Simulation summary

Task: estimate the LDA result for iron monoboride(001) surface (#63) (7.4 Å thick film) (remark: doubtful: it includes the strain energy of another functional's geometry).
Answer: specific surface energy 3.72 J m-2

Task: estimate the PBE+D4 result for cupric selenide(110) surface (#216) (7.6 Å thick film).
Answer: specific surface energy 0.70 J m-2

Task: estimate the LDA result for the (100) surface of SrAg2AlSb (I4mm) (4.4 Å film).
Answer: specific surface energy 0.92 J m-2

Q: What does PBE give for ordered CdS0.5Se0.5(11-20) surface (#166) (4.0 Å thick film)?
A: The specific surface energy is 0.31 J m-2.

Q: What does r2SCAN give for ordered PbS0.5Se0.5(110) surface (#123) (6.0 Å thick film) (remark: doubtful: it includes the strain energy of another functional's geometry)?
A: The specific surface energy is 0.17 J m-2.

Task: estimate the PET-OMAD-S (machine-learned potential) result for GaS4V(110) surface (#63) (11.3 Å thick film).
Answer: specific surface energy 0.80 J m-2

Task: estimate the LDA result for the (010) surface of PtPdGe2 (P21/m) (5.5 Å film) (remark: doubtful: it includes the strain energy of another functional's geometry).
Answer: specific surface energy 1.48 J m-2

Task: estimate the SevenNet-l3i5 (machine-learned potential) result for O4TaTi(010) surface (#65) (10.1 Å thick film).
Answer: specific surface energy 0.55 J m-2